Computed values

CrB-type calcium monosilicide in Cmcm, (001) facet, 7.7 Å thick film by r²SCAN (remark: doubtful: it includes the strain energy of another functional's geometry) => surface energy γ 0.85 J/m2
MoAl2 in Cmmm, (010) surface, 6.1 Å film by PBE => surface energy γ 1.83 J/m2
wurtzite gallium antimonide in P6₃mc, (11-20) facet, 6.6 Å thick film by revPBE (remark: doubtful: it includes the strain energy of another functional's geometry) => surface energy γ 0.32 J/m2
yttrium aluminum silicide Y₂AlSi₂ in Immm, (100) facet, 6.1 Å thick film by MACE-MPA-0 (machine-learned potential) => surface energy γ 1.35 J/m2
Ca2Y2CAs2 in P-6m2, (11-20) surface, 8.3 Å film by PBEsol => surface energy γ 0.85 J/m2
stannic oxide in P3₁21, (0001) facet, 8.3 Å thick film by r²SCAN (remark: doubtful: it includes the strain energy of another functional's geometry) => surface energy γ 0.62 J/m2
magnesium zinc oxide MgZnO₂ in R-3m, (10-10) facet, 4.4 Å thick film by PBE => surface energy γ 1.71 J/m2
calcium magnesium antimonide CaMg₂Sb₂ in P-3m1, (0001) facet, 22.4 Å thick film by PBE (remark: doubtful: it includes the strain energy of another functional's geometry) => surface energy γ 0.60 J/m2
intermetallic MgAl₄ in P-1, (010) facet, 18.8 Å thick film by EAM (force field) (remark: doubtful) => surface energy γ 1.00 J/m2
As1 Co1 P1 in P2₁, (100) facet, 15.6 Å thick film by PBEsol (remark: doubtful: it includes the strain energy of another functional's geometry) => surface energy γ 1.22 J/m2
indium in I4/mmm, (110) facet, 9.7 Å thick film by LDA => surface energy γ 0.53 J/m2 [experimental value: In (I4/mmm): mean surface energy 0.674 J/m² (high temperature, near melting point)]
InGa2As3 in Imm2, (100) surface, 8.2 Å film by PBE => surface energy γ 0.49 J/m2
cadmium zinc selenide CdZnSe₂ in P3m1, (11-20) facet, 4.2 Å thick film by MACE-MPA-0 (machine-learned potential) => surface energy γ 0.19 J/m2
Al1 Ge1 H1 Sr1 in P3m1, (11-20) facet, 6.4 Å thick film by PBE (remark: doubtful: it includes the strain energy of another functional's geometry) => surface energy γ 0.86 J/m2
KMo3Te3 in P63/m, (0001) surface, 9.1 Å film by SevenNet-0 (machine-learned potential) => surface energy γ 0.53 J/m2
delafossite copper indium oxide in R-3m, (10-10) facet, 4.8 Å thick film by PBE => surface energy γ 1.28 J/m2
PbSnTe2 in P4/mmm, (110) surface, 16.2 Å film by PET-OMAD-S (machine-learned potential) => surface energy γ 0.22 J/m2
monoclinic Li2ZrO3 in C2/c, (010) surface, 9.1 Å film by r²SCAN (remark: doubtful: it includes the strain energy of another functional's geometry) => surface energy γ 2.52 J/m2
intermetallic MgSc₂V₂Cd in Cmmm, (100) facet, 3.8 Å thick film by PET-OMat-S (machine-learned potential) => surface energy γ 1.08 J/m2
barium cadmium arsenide Ba₂CdAs₂ in Cmc2₁, (100) facet, 6.8 Å thick film by PBEsol => surface energy γ 0.84 J/m2
vacancy-ordered double perovskite cesium tin(IV) chloride, (111) facet, 17.9 Å thick film by LDA (remark: doubtful: it includes the strain energy of another functional's geometry) => surface energy γ 0.14 J/m2
B33 ZrNi in Cmcm, (001) surface, 6.0 Å film by EAM (force field) => surface energy γ 2.03 J/m2
L12 Ni₃Fe, (111) facet, 6.1 Å thick film by WC (remark: doubtful: it includes the strain energy of another functional's geometry) => surface energy γ 2.35 J/m2
lead strontium niobium oxide PbSrNb₂O₆ in I-42m, (100) facet, 8.6 Å thick film by r²SCAN (remark: doubtful: it includes the strain energy of another functional's geometry) => surface energy γ 1.18 J/m2
titanium vanadium oxide TiVO₄ in Cmmm, (010) facet, 13.1 Å thick film by PBEsol (remark: doubtful: it includes the strain energy of another functional's geometry) => surface energy γ 0.53 J/m2
intermetallic NiAl₂ in Immm, (001) facet, 8.0 Å thick film by r²SCAN (remark: doubtful: it includes the strain energy of another functional's geometry) => surface energy γ 1.80 J/m2
Pb5 S1 Se4 in I4/mmm, (110) facet, 12.1 Å thick film by RPBE (remark: doubtful: it includes the strain energy of another functional's geometry) => surface energy γ 0.00 J/m2
intermetallic AuAg in R-3m, (10-10) facet, 5.9 Å thick film by PBE => surface energy γ 0.85 J/m2
Ni in Fm-3m, (111) surface, 9.9 Å film by PET-OMat-S (machine-learned potential) => surface energy γ 2.05 J/m2 [experimental value: Ni (Fm-3m): mean surface energy 2.28 J/m²]
titanium tantalum sulfide TiTaS₂ in Imm2, (100) facet, 8.2 Å thick film by PBEsol (remark: doubtful: it includes the strain energy of another functional's geometry) => surface energy γ 1.83 J/m2
platinum palladium silicide PtPdSi₂ in Pmc2₁, (010) facet, 6.1 Å thick film by PET-OMAD-S (machine-learned potential) => surface energy γ 2.12 J/m2
magnesium zinc oxide MgZn₃O₄ in P3m1, (11-20) facet, 8.1 Å thick film by MACE-MPA-0 (machine-learned potential) => surface energy γ 1.04 J/m2